DFT results

Bi<sub>2</sub>ClTe [R-3m], temperature: 300 | scattering in proportion to the density of states in r²SCAN with spin-orbit coupling | Seebeck coefficient without doping at 300 K, with scattering in proportion to the density of states: -122 μV/K
Sb2SeCl [R-3m], temperature: 300 | scattering in proportion to the density of states in r²SCAN with spin-orbit coupling | Seebeck coefficient without doping at 300 K, with scattering in proportion to the density of states: -84 μV/K